Formula	Symmetry	Case	Theory	Remark	Smallest-magnitude principal value of the ¹⁷O hyperfine tensor [MHz]	Principal component of A(¹⁷O) with the second-largest magnitude [MHz]	Oxygen-17 hyperfine interaction tensor eigenvalue farthest from zero [MHz]	Core-polarisation term of the isotropic ¹⁷O HFCC [MHz]
monoclinic zirconium oxide	-	Cl_O–F_O center, charge +1, spin 1/2, on the O site with 3 Zr at a mean 2.09 Å and the O site with 3 Zr at a mean 2.09 Å, about C1 symmetry, nucleus: O with 4 Zr at 2.11 to 2.29 Å, 2.11 Å from the atom with the most spin	HSE06	-	7.66	10.5	-14.3	3.84
HfZrO4	Pc	W on Hf's site, polar orthorhombic phase, Hf and Zr in alternate (001) planes, charge 0, spin 1, about C1 symmetry, nucleus: O with 1 W at 2.04 Å, 1 Hf at 2.13 Å and 1 Zr at 2.16 Å, 2.04 Å from the atom with the most spin	HSE06	-	0.95	-1.45	6.91	1.83
sapphire (aluminium oxide)	-	Pt_Al, charge -2, spin 1/2, about C1 symmetry, nucleus: O with 4 Al at 1.86 to 1.99 Å, 2.82 Å from the atom with the most spin	HSE06	this charge is never the stable one	-3.40	-3.49	-7.68	0.79
quartz (silicon(IV) oxide)	P3_221, No. 154	Al_Si–Sn_Si center, charge +1, spin 1, about C1 symmetry, nucleus: O with 2 Si at 1.59 to 1.64 Å, 4.72 Å from the atom with the most spin	HSE06	HSE06, which gave the structure, may spread the hole too far	1.04	1.16	-22.2	6.34
hexagonal germanium oxide	-	Mg_Ge, charge +2, spin 2, about C1 symmetry, nucleus: O with 2 Ge at 1.75 to 1.76 Å, 5.56 Å from the atom with the most spin	HSE06	a lower, rearranged state exists; the ground state is unsure	-2.65	-2.69	-6.51	0.93
monoclinic hafnium dioxide	P2_1/c, No. 14	W_Hf–Y_Hf center, charge -1, spin 1, about C1 symmetry, nucleus: O with 1 W at 1.99 Å, 1 Hf at 2.03 Å and 1 Y at 2.29 Å, 1.99 Å from the atom with the most spin	HSE06	-	1.03	4.57	-5.16	1.70
beta-gallia	-	Se_O, charge +3, spin 1/2, on the O site with 3 Ga at a mean 1.91 Å, about C1 symmetry, nucleus: O with 3 Ga at 1.81 to 1.94 Å, 2.98 Å from the atom with the most spin	HSE06	this charge is never the stable one	-3.49	-3.66	-20.9	4.58
wurtzite ZnO	P63mc	K-on-Zn substitution, charge 0, spin 1/2, about Cs symmetry, nucleus: O with 3 Zn at 2.04 to 2.07 Å and 1 K at 2.39 Å, with the most spin	HSE06	-	69.7	69.8	-304	107